compound & case & functional & remark & As 3d5/2 core-level binding energy (CLBE, from the surface's pre-adsorption vacuum level, aligned to one measured peak) [eV] \\
\hline
bare (110) face of GaAs & surface As atom (bonded to 3 Ga, and to Si of the adsorbate; 0.4 Å below the adsorbate-free surface's top heavy atom) beside reacted Si2Cl6 (split into Cl5Si2 (on As) and Cl (on Ga)), surface concentration Γ = 0.74 nm⁻² & HSE06 ΔSCF on r2SCAN+rVV10 geometries & its lab check passed, but had no case like this; its calibration, in a metal, may not carry over; other products may be lower & 46.26 \\
bare (110) face of In$_{0.5}$Ga$_{0.5}$As & surface As atom (bonded to 2 Ga and In, and to O of the adsorbate; 0.6 Å below the adsorbate-free surface's top heavy atom) beside intact adsorbed O3, surface concentration Γ = 0.69 nm⁻² & r2SCAN ΔSCF on r2SCAN+rVV10 geometries & its lab check passed, but had no case like this; the alloy is an ordered stand-in; its calibration, in a metal, may not carry over; at best metastable, as a reacted form is lower & 46.67 \\